DFT results

Task: estimate the DD-PBE0 on HSE06 geometries result for a molybdenum-on-gallium substitution (Mo_{Ga}) in wurtzite gallium nitride (P6₃mc, hexagonal) (charge +2, spin 1/2, about Cs symmetry, nucleus: Ga with 4 N at 1.91 to 2.02 Å, 3.25 Å from the atom with the most spin, mean of 2 alike).
Answer: nuclear quadrupole coupling constant (NQCC) of gallium-69 27.1 MHz and N↑ − N↓ in the atom's Voronoi cell 0.010 electrons

Task: estimate the r²SCAN ΔSCF on r²SCAN+rVV10 geometries result for a C atom (in CH5GaN; bonded to 3 H and Ga) of the adsorbed product of the step O-GaMe2* + NH3 → O-GaMe(NH2)* + CH4 (earlier: GaMe3 binds at O-H and loses Me as CH4) on α-cristobalite SiO2(101) with 4.9 single silanols per nm² (coverage 0.61 per nm²) (remark: not checked against measurements; the product may have lower forms).
Answer: C 1s XPS chemical shift vs. gas-phase Ga(CH3)3 (C bonded to 3 H and Ga) 0.41 eV, initial-state part of the C 1s binding-energy shift relative to C bonded to 3 H and Ga in gas-phase GaMe3 0.98 eV and final-state part of the C 1s binding-energy shift vs. C bonded to 3 H and Ga in gas-phase TMGa -0.57 eV

Task: estimate the one-shot HSE06 on r²SCAN+rVV10 orbitals and geometries result for a free-standing (100) film of 8 cation layers cut from tetragonal (P42/nmc) Hf0.5Zr0.5O2 (indexed on a 3.6 × 3.6 × 5.2 Å cell, Hf and Zr in alternate planes, with 1 HCl taken up on each face per 37 Å² cell) (remark: this method missed its lab check; sensitive to the arrangement of H; the k-mesh can miss a band edge).
Answer: mean bulk-based ionization potential (IP) of the top and bottom surfaces 8.86 eV

Q: What does r²SCAN+rVV10 give for the band of the rock of CH3 bonded to N (the 2nd highest in wavenumber of 3 such; one mode per cell) at the reacting site after the step SiMe3* → SiMe2* + Me* (earlier: SiMe3(NMe2) dissociates at its bond to NMe2) on bare aluminum (111) substrate (1.1 nm² cell) (remark: such values missed their lab check in r2SCAN+rVV10; the product may have lower forms)?
A: The harmonic wavenumber is 1163 cm-1 and the harmonic band position after H → D exchange is 950 cm-1.